Calculated properties

Th3AlN in Cmcm; r2SCAN meta-GGA; density 10.09 g/cm³; signed distance to the hull of all other phases (positive above) 90 meV/atom; E_coh per atom 6.00 eV/atom; total density of states (TDOS) at E_F 0.80 per eV per atom
PbThTe in I4/mmm; r2SCAN+rVV10; density 10.34 g/cm³; E_coh per atom 5.03 eV/atom; total density of states (TDOS) at E_F 0.253 per eV per atom
Li3AlCl6 in R3; r2SCAN+rVV10; density 2.32 g/cm³; signed distance to the hull of all other phases (positive above) 23 meV/atom; E_coh per atom 3.65 eV/atom
MoO3·H2O in P2_1; r2SCAN+D4; density 3.79 g/cm³; signed distance to the hull of all other phases (positive above) -3 meV/atom [experimental value: H2MoO4 (phase not stated): density 3.112 g/cm³]
KZnSb in P-6m2; r2SCAN+rVV10; density 4.07 g/cm³; signed distance to the hull of all other phases (positive above) 13 meV/atom; E_coh per atom 2.29 eV/atom
Ti3CuC2 in P-3m1; r2SCAN meta-GGA; density 5.34 g/cm³; signed distance to the hull of all other phases (positive above) 77 meV/atom; E_coh per atom 6.21 eV/atom; total density of states (TDOS) at E_F 0.56 per eV per atom
cristobalite-like GeSe2 in I-42d; r2SCAN+rVV10; density 4.73 g/cm³; signed distance to the hull of all other phases (positive above) -34 meV/atom; E_coh per atom 3.46 eV/atom [experimental value: GeSe2 (layered, α-GeS2 type, P21/c): density 4.39 g/cm³; GeSe2 (phase not stated): cohesive energy 3.14 eV per atom (heats of formation)]
LuBiO3 in R3c; r2SCAN+D4; density 9.55 g/cm³; signed distance to the hull of all other phases (positive above) 43 meV/atom